Computed values

formula	space group	system	functional	remark	surface formation energy [J m-2]
LiErO2	I41/amd	(001) surface, 5.2 Å film	DFT (PBE)	doubtful: the run may have ended in a false, metastable or unconverged electronic or spin state	0.4